First-principles data

crystal  system  functional  remark  result
Cu_Ga point defect close to the interface of amorphous Al2O3 on amorphous InGa3Zn2O8  distance to interface 1 = 0.4 Å, in a-InGa3Zn2O8, O coordination number 4  r²SCAN  one site in one model; a metastable level in HSE06; the glass itself may hold the carrier; includes a wider rearrangement of the stack; not converged with the cell's size; its depth differs with its charge  +3/+2 trap level above the valence band edge of amorphous InGa3Zn2O8 0.26 eV; +3/0 trap level above the valence band edge of amorphous InGa3Zn2O8 0.12 eV; +2/+1 trap level above the valence band edge of amorphous InGa3Zn2O8 0.92 eV
near-interface O vacancy with 2 N substituted for 2 O beside it, for amorphous HfO2 on amorphous InGa3Zn2O8  at a depth of 0.7 Å in amorphous InGa3Zn2O8 from interface 1  TASK  one site in one model; the glass itself may hold the carrier; involves a charge at which two N have bonded as N2 or its anion; the defect moves or rebonds away from this site; a nearby site is lower; a lower state of another sort isn't counted; includes a wider rearrangement of the stack; the same calculation in HSE06 missed its lab check  +6/0 trap level above the valence band edge of amorphous InGa3Zn2O8 1.72 eV